In2TeSe2 [I4_1md] / HSE / calculated Eg^dir: 2.20 eV
La4N2S3 [Pnnm] / r²SCAN / D_calc: 5.25 g cm⁻³ / E_compound − E_competing phases: -47 meV per atom / cohesion energy: 6.01 eV/atom
PdCu6Au5 [P4/mmm], (110) slab / r²SCAN / surface energy σ: 1.3 J/m2
Bi2NiO4 [P4/ncc] / r2SCAN+U / V/N: 15 Å³/atom
Co19Ir5 [P-3m1] / r²SCAN / maximum on-site magnetic moment: 2.14 μ_B / net magnetization: 1.74 T / unsigned degree of spin polarisation at EF: 61 % / energy of the lowest non-ferromagnetic order relative to the ferromagnetic state: 55 meV per magnetic atom
BaCaTe2 [P-3m1] / HSE / calculated Eg^dir: 2.70 eV / calculated band gap including spin-orbit coupling: 1.76 eV
CsTi3Sb4Te [P6/mmm] / r2SCAN+rVV10 / compression modulus: 32 GPa
actinium(III) sulfide [Pnma] / r²SCAN / compression modulus: 65 GPa
Mn2GeC [P63/mmc], (10-11) surface / r²SCAN / surface energy σ: 1.4 J/m2
Ba2PdSi [R3m] / r²SCAN / V/N: 38 Å³/atom
Ca2Lu2O5 [R-3m] / r2SCAN+rVV10 / modulus of elasticity in shear: 53 GPa / Young's modulus E: 139 GPa
zinc aluminate spinel / G0W0@r2SCAN (with r2SCAN's spin-orbit coupling added) / calculated minimum direct band gap (G0W0+SOC): 7.22 eV / lowest direct bandgap relative to the fundamental bandgap (one-shot GW with spin-orbit interaction): 0.02 eV
KLa12Sn2VO24 [R3] / r²SCAN / formation enthalpy: -3.2 eV/atom
ZnBeAlPN4 [P21/c] / r²SCAN / modulus of elasticity in shear: 127 GPa / Young's modulus E: 317 GPa
MoPt2-type VPt2 [Immm] / r²SCAN / D_calc: 16.78 g cm⁻³ / E_compound − E_competing phases: -40 meV per atom / cohesion energy: 5.96 eV/atom / density of states at the Fermi level: 0.55 per eV per atom
Cs12HfSiTe2F16 [P-3m1], (01-12) slab / r2SCAN+rVV10 (remark: the crystal distorts in a learned potential) / electron affinity χ from a semilocal functional: -0.35 eV / IE (semilocal DFT): 2.33 eV
ScFe2Co4Pt9 [P4/mmm], (114) surface / r²SCAN / E_vac − EF: 4.9 eV
DyZnAsO [P63mc], interstitial H / r2SCAN, against HSE06's band edges / ΔE_form(H_i, q = +1) at the VBM: 1.50 eV
CuVO3 [C2/m] / r2SCAN+U / compression modulus: 96 GPa
RhBi2 [P31m] / GGA-PBEsol / modulus of elasticity in shear: 23 GPa / Young's modulus E: 61 GPa
AlTi15O32 [Amm2] / r2SCAN+U (remark: the magnetic order is undecided) / maximum on-site magnetic moment: 0.16 μ_B / net magnetization: 0.02 T / energy of the lowest non-ferromagnetic order relative to the ferromagnetic state: 0.0 meV per magnetic atom
Os2HfSn [Fm-3m] / r2SCAN+rVV10 / formation enthalpy: -0.3 eV/atom
NaAgTa2O6 [C2/m] / r²SCAN / V/N: 14 Å³/atom
Ni5O6 [C2/m] / r2SCAN+U / compression modulus: 165 GPa